Calculations on MgZnSe2 (P-4m2) with r²SCAN+rVV10 yield a mean electron effective mass of 0.18 electron masses. With r²SCAN+rVV10, we obtain for ZnSb2F8 (C2/m, monoclinic) (remark: elastically unstable) a density of 4.93 g/cm³. With r²SCAN+SOC, we obtain for Bi4P6S18 (P21/c, monoclinic) a valence spin splitting of 0.00 meV, a valence spin splitting coefficient α of 0.00 eV Å, a conduction spin splitting of 0.00 meV and a conduction spin splitting coefficient α of 0.00 eV Å. With DFT (r2SCAN), we obtain for intermetallic TaRh2Pd (P4/mmm, tetragonal) a shear modulus of 128 GPa, a Young's modulus of 332 GPa, a Poisson ratio of 0.29, a density of 14 g/cm³, a hydrostatic bulk modulus of 266 GPa and a universal anisotropy index of 0.36. Calculations on KLaFe(CN)6 (P-31c) with DFT (r2SCAN) yield a bulk over shear modulus of 2.60, a longitudinal sound speed of 4.43 km/s, a transverse sound speed of 2.23 km/s, a mean sound speed of 2.50 km/s, a Debye temperature of 283 K and a minimum lattice thermal conductivity of 0.71 W/(m K). Calculations on BaSr2Zn2Ge2 (R-3m) with r²SCAN+rVV10 yield a resistivity times mean free path along worst axis of 81.6 ×10⁻¹⁶ Ω m² and a spin polarisation of current of -2 %. With DFT (r2SCAN), we obtain for lanthanum magnesium indium germanide (LaMg2InGe) (I4mm, tetragonal) an interband ε2 (0.5 eV) of 74, an interband ε2 (0.75 eV) of 42, an interband ε2 (1 eV) of 23, an interband ε2 (1.25 eV) of 19, an interband ε2 (1.5 eV) of 21 and an interband ε2 (2 eV) of 19. Calculations on intermetallic NbPdPt (Imm2, orthorhombic) with DFT (r2SCAN) yield a reflectance (450 nm) of 54 %, a reflectance (550 nm) of 55 %, a reflectance (633 nm) of 55 % and a reflectance (650 nm) of 56 %. With r²SCAN shifted to the HSE06 gap, we obtain for Cm2Ta2O7Cl2 (C2/m, monoclinic) a refractive index at long wavelengths of 2.11, an electronic permittivity of 4.44, a refractive index at 589 nm of 2.15, a birefringence at long wavelengths of 0.026, a birefringence at 589 nm of 0.033 and a Abbe number of 36. Calculations on TaClF8 (Pcca, orthorhombic) with r²SCAN+rVV10 yield an electron mass (along a) of 5.0 m_e and an electron mass (along c) of 6.6 m_e. Calculations on La4N2S3 (C2/c, monoclinic) with r²SCAN shifted to the HSE06 gap yield a refractive index at 589 nm (at 39° from c) of 2.58, a refractive index at 589 nm (along b) of 2.66 and a refractive index at 589 nm (at 39° from a) of 2.67. With r²SCAN+U, we obtain for calcium manganese chromium oxide (Ca2MnCrO6) (P-1, triclinic) a volume of 10 Å³ per atom. Calculations on C10H10N4O6Zn (P21/c, monoclinic) with r²SCAN+rVV10 yield a hole mass (at 3° from a) of 14 m_e and a hole mass (along b) of 35 m_e. Calculations on intermetallic La2IrSn (P21/m, monoclinic) with DFT (r2SCAN) yield a states at the Fermi level per eV per atom of its element (La 5d) of 0.61, a states at the Fermi level per eV per atom of its element (La 4f) of 0.090, a states at the Fermi level per eV per atom of its element (Ir 5d) of 0.29, a states at the Fermi level per eV per atom of its element (Sn 5s) of 0.031 and a states at the Fermi level per eV per atom of its element (Sn 5p) of 0.91. With DFT (r2SCAN), we obtain for intermetallic Hf2Ni2Bi (P4/mbm, tetragonal) (remark: metallic, and in good metals electrons carry most of the heat) a bulk over shear modulus of 2.38, a longitudinal sound speed of 4.09 km/s, a transverse sound speed of 2.12 km/s, a mean sound speed of 2.37 km/s, a Debye temperature of 272 K and a minimum lattice thermal conductivity of 0.69 W/(m K). Calculations on Y2AgAuO4 (P-6m2) with DFT (r2SCAN) yield a calculated least direct gap of 3.06 eV and a calculated band gap with spin-orbit coupling of 2.45 eV.